Calculated properties

compound  system  functional  remark  impurity segregation energy at the most favourable site with respect to a substitutional lattice site in bulk TiSi2 (negative = exothermic) [eV]
Si-site Ru at the (011) twin boundary in the C54 phase of TiSi2  one solute atom per 1.13 nm², with a the shortest axis and c the longest  r2SCAN meta-GGA  not checked against measurements  -0.61